At the r2SCAN+rVV10 level, monoclinic As3 Cd2 P1 Sn2 (C2, No. 5) shows a shear modulus of 27 GPa and a Young's modulus of 70 GPa. According to DFT (PBEsol), orthorhombic Hf3 Re1 (Immm, No. 71) has a shear modulus of 77 GPa and a Young's modulus of 195 GPa. According to r2SCAN meta-GGA, MgHf4N5 (I4/m) has a shear modulus of 183 GPa and a Young's modulus of 444 GPa. According to r2SCAN meta-GGA, CaLaGe2 (Amm2) has a shear modulus of 40 GPa and a Young's modulus of 97 GPa. At the r2SCAN meta-GGA level, tetragonal Au2 Er1 (I4/mmm, No. 139) shows a shear modulus of 45 GPa and a Young's modulus of 119 GPa. According to r2SCAN meta-GGA, tetragonal N5 Sc4 Ti1 (I4/mmm, No. 139) has a shear modulus of 178 GPa and a Young's modulus of 422 GPa. At the r2SCAN+rVV10 level, tetragonal Cu2 Hg1 S4 Si1 (I-42m, No. 121) shows a shear modulus of 30 GPa and a Young's modulus of 80 GPa. At the r2SCAN+U level, CuMoO4-III (P-1) shows a shear modulus of 54 GPa and a Young's modulus of 139 GPa.